According to PBEsol, ordered InTe0.25S0.75 (Fmm2) (remark: doubtful: the cell and its end members may not have kept one structure) has an energy of mixing from InTe and InS in the I4/mcm structure of 26.09 meV/atom.
At the HSE06 level, In4Te3S (Fmm2) (remark: doubtful: the cell and its end members may not have kept one structure) shows an energy of mixing from InTe and InS in the I4/mcm structure of 16.00 meV/atom.
At the HSE06 level, ordered InTe0.5S0.5 (Ima2) (remark: doubtful: the cell and its end members may not have kept one structure) shows an energy of mixing from InTe and InS in the I4/mcm structure of 23.54 meV/atom.